Formula, Symmetry, System, Theory, Remark, Result
In2GaP2As, I-4m2, +3% biaxial strain in the (001) plane, PET-MAD-S 1.6+D3(BJ) (machine-learned potential), -, "energy relative to the unstrained cell 12.07 meV/atom; mean in-plane stress, positive in tension 2.592 GPa"
Hg₂Zn₃SSe₄, "R3m, rhombohedral", "(112̄0)-plane biaxial strain: +3.6%, cell clamped out of plane", PET-OMAD-S (machine-learned potential), -, "energy relative to the unstrained cell 24.74 meV/atom; mean in-plane stress, positive in tension 4.218 GPa"
Mg3Zn2Se2Te3, R3m, "+3% biaxial strain in the (10-10) plane, other dimensions held", PBEsol, -, "energy relative to the unstrained cell 15.57 meV/atom; mean in-plane stress, positive in tension 2.746 GPa"
Al₃BN₂P₂, "P4̄m2, tetragonal", "(001)-plane biaxial strain: +2.4%, cell clamped out of plane", optB88-vdW, -, "energy relative to the unstrained cell 14.87 meV/atom; mean in-plane stress, positive in tension 7.335 GPa"
alpha-bismuth telluride, -, uniaxially strained by +1.5% along [112̄0], r2SCAN+D3(BJ), -, "energy relative to the unstrained cell 1.214 meV/atom; uniaxial stress, positive in tension 0.733 GPa"
In₅GaP₅As, "P3m1, trigonal", ε_biax = +2% in the (112̄0) plane, r2SCAN+SOC, -, "energy relative to the unstrained cell 8.491 meV/atom; mean in-plane stress, positive in tension 2.650 GPa"
MgO (magnesium oxide), -, strained +3% in shear between [001] and [110], AM05, -, energy relative to the unstrained cell 3.847 meV/atom; shear stress 4.378 GPa
CaMn₂P₂, "P3̄m1, trigonal", "uniaxial ε_[0001] = +1.5%, ε⊥ = 0", HSE06, doubtful, "energy relative to the unstrained cell 1.503 meV/atom; uniaxial stress, positive in tension 1.537 GPa"
SnSi₃, "P3̄m1, trigonal", uniaxially strained by +1.5% along [0001], GFN1-xTB (tight binding), -, "energy relative to the unstrained cell 2.193 meV/atom; uniaxial stress, positive in tension 1.929 GPa"
CaZn2P2, P-3m1, +3% biaxial strain in the (0001) plane, PET-OMat-S (machine-learned potential), -, "energy relative to the unstrained cell 15.50 meV/atom; mean in-plane stress, positive in tension 4.020 GPa"
ε-indium sulfide, -, ε_biax = +0.5% in the (101̄0) plane, r2SCAN+D4, -, "energy relative to the unstrained cell 0.377 meV/atom; mean in-plane stress, positive in tension 0.599 GPa"
YScAu₂Ge₂, "P3m1, trigonal", ε_biax = +0.8% in the (0001) plane, PET-OMat-S (machine-learned potential), -, "energy relative to the unstrained cell 1.639 meV/atom; mean in-plane stress, positive in tension 1.612 GPa"